We ran BEEF-vdW on ordered InSb0.75P0.25 (Cm, No. 8) and found that its VRH shear modulus G is 19.16 GPa, its Hill-averaged Young's modulus is 49.07 GPa, its νH is 0.280, its estimated Vickers hardness (empirical correlation) is 2.893 GPa, its longitudinal wave velocity of the polycrystalline aggregate is 3.497 km/s and its polycrystalline transverse sound velocity is 1.932 km/s.
We ran PBEsol on CaAuSi (Pmma) and found that its VRH shear modulus G is 25.45 GPa, its Hill-averaged Young's modulus is 68.06 GPa, its directionally averaged bare plasma frequency is 4.448 eV, its ⟨ρλ⟩ (orientational average) is 18.55 10⁻¹⁶ Ω m², its νH is 0.337 and its longitudinal wave velocity of the polycrystalline aggregate is 3.895 km/s.